Formula & System & Theory & Remark & Initial-state O 1s binding-energy shift (relative to its element's mean in the defect-free film) [eV] & Initial-state O 1s binding-energy shift (relative to the same atom without the defect) [eV] \\
\hline
a-InGaZnO$_4$ at a low density of 4.75 g/cm³ & O atom (bonded to 3 In and 1 Ga; to 2 In and 1 Ga without the defect; 2.83 Å from the defect) at interstitial H (charge -1; as H on metal; nearest metals In at 1.7 Å, Zn at 3.2 Å, Ga at 3.4 Å, Ga at 3.7 Å and Zn at 3.8 Å) & r²SCAN & not checked against measurements; a learned potential made the glass; usually not the lowest form at this charge; without the cell's charged background, about 0.2 eV higher per unit of positive charge; with the core hole its sign may differ & -0.19 & -0.31 \\